DFT results

HSE gives a germanium-on-nitrogen substitution (Ge_N) in alpha-gallium nitride (charge +1, spin 1, about C3v symmetry, nucleus: Ga with 4 N at 1.94 to 1.96 Å, 3.75 Å from the atom with the most spin, mean of 3 alike) (remark: the isotropic part lacks core polarization) an isotropic hyperfine parameter a(⁶⁹Ga) of -8.65 MHz and an axial hyperfine coupling constant b of ⁶⁹Ga (with A∥ = a + 2b) of 0.25 MHz.